DFT results

CaIrO3-type NaNiF3; r2SCAN meta-GGA; density: 4.20 g/cc; signed distance to the hull of all other phases (positive above): 15 meV atom⁻¹; cohesive energy: 4.23 eV atom⁻¹
1.4 µm GaP region doped to a level of 1.5 × 10¹⁶ per cm³; DFT (PBEsol); mixing energy relative to the binary end members: 0.0 meV atom⁻¹
Ge: the Ge(001) surface with 1 O, 2 P and 2 H added, structure 4b2bb1; r2SCAN meta-GGA; energy relative to the starting structure: -0.55 eV
orthorhombic ZrGeSi (space group Cmcm, #63), spin-restricted; r2SCAN meta-GGA; computed band-gap energy: 0.00 eV
Cs3(HF2)2I (space group Amm2); r²SCAN+rVV10; self-trapped hole (STH) binding energy: 0.60 eV; self-trapped hole (STH) level above Ev: 1.68 eV; activation energy for hole hopping: 0.04 eV
Cu2CdI4 (space group C2/m), (20-1) surface; optB86b-vdW; surface energy: 0.23 J/m2
PbFCl-type YOCl; DD-r²SCANH with spin-orbit coupling; computed band-gap energy: 7.54 eV
monoclinic Na3HoCl6 (sodium holmium chloride) (space group P2_1/c, #14); r²SCAN+rVV10; density: 3.09 g/cc; signed distance to the hull of all other phases (positive above): 2 meV atom⁻¹